- KCmS2 (space group R-3m): r²SCAN+rVV10 quadrupole coupling size (S) 0.043 MHz, highest NQR line (S) 0.024 MHz
- CaGd2B10O19 (space group C2): DFT (r2SCAN) quadrupole coupling size (Gd) 465 MHz, highest NQR line (Gd) 239 MHz
- NiTiF6 (space group R-3): r²SCAN+U quadrupole coupling size (Ti) 2.13 MHz, highest NQR line (Ti) 0.456 MHz, field gradient Vzz (F) 9.33 ×10²¹ V/m², field gradient's asymmetry (F) 0.18
- C14H15AlBCl4NO2 (space group P-1): r²SCAN+rVV10 quadrupole coupling size (Al) 1.35 MHz, highest NQR line (Al) 0.375 MHz, field gradient Vzz (B) 2.66 ×10²¹ V/m², field gradient's asymmetry (B) 0.81, quadrupole coupling size (B) 2.61 MHz, highest NQR line (B) 1.44 MHz